Calculated properties

With r²SCAN+rVV10, we obtain for Ce3Au2Bi2Sb (space group #194) (remark: the magnetic order is undecided) a magnetization M of 0.13 μB/atom.

With r²SCAN+rVV10, we obtain for Rb2TcBr6 (space group #225) a magnetization M of 0.00 μB/atom.

With r2SCAN, we obtain for wurtzite beryllium selenide (space group #186) a magnetization M of 0.00 μB/atom.

With r²SCAN+U, we obtain for Ta2VO6 (space group #136) a magnetization M of 0.00 μB/atom.

With r²SCAN+U, we obtain for GaV2O6 (space group Cm) a magnetization M of 0.00 μB/atom.

With r2SCAN, we obtain for Ba3GeO (space group #62) a magnetization M of 0.00 μB/atom.

Calculations on α-neodymium metaborate with r2SCAN (remark: 4f moments left out) yield a magnetization M of 0.00 μB/atom.

Calculations on NbTe2 (niobium(IV) telluride) (space group #186) with vdW-DF3-opt2 yield a magnetization M of 0.00 μB/atom.

With r2SCAN, we obtain for PbHfS3 (space group #62) a magnetization M of 0.00 μB/atom.

With r2SCAN, we obtain for PbNbO3 (space group #74) a magnetization M of 0.00 μB/atom.

Calculations on Sr2NiWO6 (strontium nickel tungstate) (space group #87) with r²SCAN+U yield a magnetization M of 0.00 μB/atom.

Calculations on Hf2CBi (space group #166) with r2SCAN yield a magnetization M of 0.00 μB/atom.

Calculations on Sc3Sb2Se (space group #71) with r²SCAN+rVV10 yield a magnetization M of 0.00 μB/atom.

With r2SCAN, we obtain for Ho2NiSi (space group #11) (remark: 4f moments left out) a magnetization M of 0.00 μB/atom.

Calculations on YFeAl4 (space group #51) with r2SCAN yield a magnetization M of 0.00 μB/atom.

Calculations on TlCuHfSe3 (space group #63) with r2SCAN yield a magnetization M of 0.00 μB/atom.

Calculations on Ca3Au2Bi (space group Pnma) with r²SCAN+rVV10 yield a magnetization M of 0.00 μB/atom.

With HSE06, we obtain for ordered Mg0.8Hg0.2S (space group #160) a magnetization M of 0.00 μB/atom.

Calculations on Sr2CaSn5 (space group #63) with r2SCAN yield a magnetization M of 0.00 μB/atom.

With r²SCAN+rVV10, we obtain for In2S3 (space group Fddd) a magnetization M of 0.00 μB/atom.

With r²SCAN+rVV10, we obtain for SrPb2SnTe4 (space group P4/mmm) a magnetization M of 0.00 μB/atom.

Calculations on TiV2C2 (space group #166) with r2SCAN yield a magnetization M of 0.00 μB/atom.

With r2SCAN, we obtain for CaFeOSe (space group #62) a magnetization M of 0.00 μB/atom.

Calculations on Sc3In5 (space group #65) with r2SCAN yield a magnetization M of 0.00 μB/atom.